DFT results

freestanding 1T-HfS2 monolayer with one S vacancy by HSE06 (remark: a shallow level, mostly set by the cell's size; depends on the cell's size; such values missed their lab check) => (2+/+) CTL above the VBM 1.54 eV, (2+/+) CTL below the CBM 0.64 eV, vacuum-aligned ε(+2/+1) -5.51 eV, (+/0) CTL above the VBM 1.91 eV, (+/0) CTL below the CBM 0.27 eV, vacuum-aligned ε(+1/0) -5.15 eV
CH2CH(CH2)O(ads) → CH2CHO(ads) + CH2(ads) on Mo(110) by rev-vdW-DF2 => length of the breaking C-C bond at the TS 2.01 Å, magnitude of the imaginary vibrational wavenumber at the saddle point, slab kept rigid 384 cm⁻¹, transition-state net Bader charge of the adsorbate -1.53 e, E_ZPE(TS) − E_ZPE(IS) -0.08 eV
the gas-phase reaction Al(N(CH3)2)2(EtCp) → AlH(N(CH3)2)(EtCp) + CH3NCH2 by PBE0-D3(BJ) (remark: the same calculation in ωB97M-V missed its lab check on main-group barriers) => enthalpy barrier at 298 K for one step 173.8 kJ mol⁻¹, ΔS‡ at 298 K and 1 bar for one step 5 J/(mol K)
porous organosilicate glass (SiCOH) with a CH3:Si ratio of 2:3 (Si27C18O45H54 model), reaction Si-CH3 + HCl → Si-Cl + CH4 of one molecule with one Si-CH3 bond, lowest-lying among such bonds considered by PBE0-D3(BJ) on r²SCAN+rVV10 geometries (remark: the same calculation in r2SCAN+rVV10 missed its lab check on reaction energies; the glass is a bond-switching model) => ΔE_rxn (vs. free molecule + empty glass, by-product removed to the gas phase, negative = favourable) -1.05 eV